Crystal & Case & Method & Remark & Result \\
\hline
gaseous SnBr3I & name: tribromoiodotin & ωB97M-V//ωB97X-D3(BJ) & not checked against measurements & vertical IP 10.11 eV; adiabatic IP 9.76 eV; EA_adiab 2.65 eV \\
gaseous Si(O)MeF & name: fluoro(methyl)oxosilicon & PBE0-D3(BJ)//ωB97X-D3(BJ) & not checked against measurements & vertical IP 10.87 eV; adiabatic IP 10.33 eV; EA_adiab 0.85 eV; anion VDE 1.90 eV \\
gaseous Ru(allyl)I(CO)2 & name: (allyl)dicarbonyliodoruthenium & r2SCAN-D4//ωB97X-D3(BJ) & not checked against measurements & vertical IP 7.87 eV; adiabatic IP 7.81 eV; EA_adiab 2.11 eV \\
gaseous GaMe2(OEt) & name: ethoxodimethylgallium & r2SCAN-D4//ωB97X-D3(BJ) & not checked against measurements & vertical IP 9.07 eV; adiabatic IP 8.42 eV \\
gaseous Ga(tBu) & name: (tert-butyl)gallium & ωB97M-V//ωB97X-D3(BJ) & - & vertical IP 7.17 eV \\
gaseous InBr3(thf) & name: tribromo(tetrahydrofuran)indium & ωB97M-V//ωB97X-D3(BJ) & not checked against measurements & vertical IP 10.11 eV; adiabatic IP 9.26 eV; vertical EA 0.28 eV; EA_adiab 1.58 eV; anion VDE 2.60 eV \\
gaseous MoOFCl & name: chlorofluorooxomolybdenum & B2GP-PLYP-D3(BJ)//ωB97X-D3(BJ) & not checked against measurements & vertical IP 9.57 eV; adiabatic IP 9.23 eV; vertical EA 1.75 eV; EA_adiab 1.87 eV; anion VDE 1.91 eV \\
gaseous SCl2 & name: sulfur dichloride & B2GP-PLYP-D3(BJ)//ωB97X-D3(BJ) & not checked against measurements & vertical IP 9.49 eV; vertical EA 0.33 eV; anion VDE 3.68 eV \\